BeCN2 [I-42d], Si on N's site by r²SCAN with HSE06 band edges → transition level above valence band (+3/+2) 2.10 eV, transition level below conduction band (+3/+2) 3.70 eV, transition level above valence band (0/-1) 3.92 eV, transition level below conduction band (0/-1) 1.89 eV